At the r2SCAN level, Ca on Ga's site next to interstitial H in wurtzite GaN (P63mc) (charge 0) (remark: such values missed their lab check) shows an initial-state N 1s core-level binding energy shift relative to the pristine crystal for an atom 0.6 Å from the defect center of 0.55 eV, an initial-state N 1s core-level binding energy shift relative to the pristine crystal for an atom 3.1 Å from the defect center of 0.31 eV, an initial-state N 1s core-level binding energy shift relative to the pristine crystal for an atom 3.2 Å from the defect center of -0.89 eV, an average initial-state N 1s core-level shift (CLS, binding-energy scale) from pristine bulk for 2 atoms in the shell 3.3 Å from the defect center, lower in value of the shell's 2 environments of -0.99 eV, a nitrogen 1s initial-state chemical shift in binding energy, referenced to the perfect lattice and averaged over the 3 atoms in the higher-valued of 2 distinct sets lying 3.3 Å from the centre of the defect of 0.11 eV and an initial-state N 1s core-level binding energy shift relative to the pristine crystal for an atom 3.4 Å from the defect center of 0.11 eV.
At the r2SCAN level, the complex formed by a boron antisite on the nitrogen site and boron-site aluminum in h-boron nitride (expt. lattice, Q = +2) (remark: such values missed their lab check) shows a N 1s binding energy shift from the defect-free crystal in the initial-state approximation, for one atom 1.7 Å from the defect centre (lower value of 2 site types at this distance) of 2.36 eV, an initial-state chemical shift of the nitrogen 1s binding energy, referenced to the perfect lattice, for the atom with the higher value of 2 distinct kinds lying 1.7 Å from the centre of the defect of 2.74 eV, an initial-state N 1s core-level binding energy shift relative to the pristine crystal for an atom 2.6 Å from the defect center of 1.75 eV, an initial-state N 1s core-level binding energy shift relative to the pristine crystal for an atom 2.7 Å from the defect center of 3.31 eV, an initial-state N 1s core-level binding energy shift relative to the pristine crystal for an atom 3.0 Å from the defect center of 2.94 eV and an initial-state N 1s core-level binding energy shift relative to the pristine crystal for an atom 3.2 Å from the defect center of 1.70 eV.